First-principles data

When Cl$_6$Cs$_2$KNp in #166 is calculated with r2SCAN+rVV10, the formation enthalpy is -2.40 eV atom⁻¹.